Computed values

DFT-PBEsol gives YRhZn3Cd (R3m, No. 160) (remark: doubtful) a static relative permittivity of 61.2.
DFT-r2SCAN predicts that the (010) surface of Ge9C (Cm) (3.9 Å film) has a calculated band gap of 0.00 eV.
r²SCAN+rVV10 predicts that Sc2SeS (R3m, No. 160) has a D(E) averaged from about 0.2 eV below to about 0.2 eV above EF of 0.195 states/eV per atom and an average Fermi velocity of 2.669 10⁵ m/s.
r²SCAN+D4 gives the CuBiS2(100) surface (Fdd2, No. 43) (7.6 Å film) an electron affinity of 3.26 eV.